Task: estimate the PBEsol result for Ca2CuSi [Amm2] (on the lattice of Ca2IrSi).
Answer: resistivity at 300 K 43 μΩ cm